Computed values

formula  symmetry  case  method  remark  result
Rh4ScLa2Si3  C222  copper at the rhodium position (CuRh) (site 2 of 3), 1/12 substitution  DFT-PBEsol  -  density of states within about 0.4 eV of the Fermi energy 0.629 states/eV per atom
PbGe4O9  P-6c2  -  DFT (r2SCAN)  -  electron band mass 0.77 m_e
Zr5Si2As  Fmmm  neutral Si interstitial, 32-atom cell, from the pure elements  DFT (r2SCAN)  -  E_form 2.24 eV
In2Cu7FeMg2  Cmm2  dopants close together  PET-OMat-S (machine-learned potential)  -  E(pair) − E(isolated defects) -0.331 eV
GaTi3C  Cmmm  neutral titanium self-interstitial (Ti_i), 30-atom supercell, referenced to the pure elements  DFT-PBEsol  -  E_form 2.14 eV
Sr2ZrAlO6  Fm-3m  W substituting for Zr, 1 in 4  DFT (LDA)  doubtful: it includes the strain energy of another functional's geometry  substitution energy E_sub -1.25 eV
GaAuCr4C2  P-6m2  selenium at the carbon position (SeC), 1/8 substitution  DFT-PBEsol  -  spin polarization around the Fermi energy 3.46 %; total magnetic moment per cell 2.413 μ_B; maximum atom-resolved spin moment 0.797 μ_B
Ni2PtFe  I-4m2  (100) facet, film 5.4 angstroms in thickness  EAM (force field)  -  surface energy γ 2.30 J m-2
AlW5Ta6  Immm  (001) facet, film 13.6 angstroms in thickness  hybrid DFT (HSE06)  doubtful: it includes the strain energy of another functional's geometry  surface energy γ 3.28 J m-2
Ag2ClF2  Fddd  selenium at the chlorine position (SeCl), 1/6 substitution  DFT (r2SCAN)  -  length of lattice vector a 7.850 Å; unit cell dimension b 8.986 Å; unit-cell edge length c 9.530 Å; mean distance between the dopant and its 2 nearest neighbours 2.548 Å; change in cell volume per atom -0.098 %
Fe3Al2Si3  P-1  Ga substituting for Al (15-fold site), 1 in 8  GAM  -  calculated E_LUMO − E_HOMO 0.000 eV
MgHf4N5  I4/m  -  AM05  -  density of states within about 0.4 eV of the Fermi energy 0.200 states/eV per atom
ZnMg7  P-6m2  neutral vacant zinc site (VZn), supercell size: 48 atoms, chemical potential limit: Zn-rich  rVV10  doubtful: it includes the strain energy of another functional's geometry  E_form 1.01 eV
RhHfSi  Pnma  -  DFT (r2SCAN)  -  density of states within about 0.4 eV of the Fermi energy 0.580 states/eV per atom; GH 108.6 GPa; Young's modulus (Voigt–Reuss–Hill average) 276.5 GPa; Poisson's ratio (Voigt–Reuss–Hill average) 0.273; speed of sound (longitudinal, polycrystalline) 5.631 km s⁻¹; isotropic aggregate VS 3.148 km s⁻¹
Sc4Sr3O9  R3  -  RS-DDH  -  calculated widest DOS gap near the Fermi level EF 5.795 eV; calculated E_LUMO − E_HOMO 5.795 eV
Pd9HfSc2  P4/mmm  neutral vacant palladium site (VPd) (site 1 of 4), calculated in a cell of 24 atoms  DFT-PBEsol  -  density of states within about 0.4 eV of the Fermi energy 0.504 states/eV per atom